A substitutional P impurity at the O site (P_O) in m-hafnium oxide (on O bonded to 3 Hf at 2.08 Å on average, magnetization 0 μB per cell at charge +1 and 1 μB per cell at charge 0) was studied in r2SCAN (remark: it has rearranged away from the named sites; a lower electronic state was found; one charge is never the lowest (negative U); the host also self-traps holes; such energies were too low in their lab check), where its vertical emission energy if radiative (hole capture at charge 0) equals 0.86 eV and its vertical photoionization energy (hole release from charge +1) equals 4.55 eV.